PtRuP in No. 216 was studied in HSE, where its minimum optical phonon frequency ω_min at the Γ point (imaginary modes negative) equals 228.4 cm-1.